DFT results

formula, space group, theory, remark, ν_H, "speed of sound (longitudinal, polycrystalline) [km/s]", transverse sound velocity v_t of the polycrystalline aggregate [km/s], Debye temperature from elastic constants [K]
Cs2NpBr6, Fm-3m, PBEsol, not the ground state, 0.272, 1.887, 1.056, 105.5